r2SCAN+D3(BJ) run on FeSi-type RuGe finished: calculated HOMO-LUMO gap = 0.191 eV
MS-B86bl run on Al3Sc4N7 [C2/m], neutral Al vacancy (V_{Al}) (site 2 of 2), 42-atom simulation cell (remark: doubtful: the moment doesn't fit the electron count, so bands are partly filled on this k-mesh) finished: total magnetic moment per cell = 1.522 μB, maximum local spin moment = 0.267 μB